RPBE//rev-vdW-DF2 gives SiH$_{3}$SiH$_{2}$ adsorbed on Ir(211) already carrying 3.7 Si adatoms per square nanometre (surface cell area 1.09 nm²) (remark: the same calculation in rev-vdW-DF2 missed its lab check on clean surfaces; a pose with a barely broken bond is lower; an adsorbed state may be short-lived) a formation energy (against SiH4(g) and H2(g)) of -0.29 eV. RPBE//rev-vdW-DF2 predicts that CH2C(O)CHCO adsorbed on Rh(100) (remark: the same calculation in rev-vdW-DF2 missed its lab check) has a formation energy (against CH4(g), H2O(g) and H2(g)) of 5.76 eV. r2SCAN+rVV10//rev-vdW-DF2 gives CH3O adsorbed on Ru(0001) precovered with 2.5 acac per nm² (1.59 nm² cell, acac: acetylacetonate) (remark: the same calculation in rev-vdW-DF2 missed its lab check on clean surfaces) a formation energy (against CH4(g), H2O(g) and H2(g)) of 0.51 eV. r²SCAN gives a carbon vacancy close to the interface between a SiO$_{2}$ overlayer and 4H-SiC(1$\bar{1}$00) (2.0 Å into the 4H-SiC from interface 1, at a site bonded to 4 Si, Fermi level at the VBM of 4H-SiC, against graphite) (remark: one site in one model; not checked against measurements) a formation energy (charge 0) of 4.74 eV, a formation energy (charge -1) of 7.18 eV and a formation energy (charge -2) of 9.70 eV.